First-principles data

- tetragonal ordered AlP0.6Sb0.4 [No. 119], neutral Sb-site vacancy (V_Sb), 30-atom supercell: HSEsol (remark: doubtful: the moment doesn't fit the electron count, so bands are partly filled on this k-mesh) calculated largest E_g near the Fermi energy 0.548 eV, calculated electronic gap between occupied and empty levels 0.000 eV, total spin magnetic moment of the cell 0.750 Bohr magnetons, max. atomic spin moment m_s 0.034 Bohr magnetons
- trigonal MgO6Zn5 [No. 156], neutral O-site vacancy (V_O) (site 4 of 6), 36-atom supercell: PBE0@PBE calculated largest E_g near the Fermi energy 2.856 eV, calculated electronic gap between occupied and empty levels 2.856 eV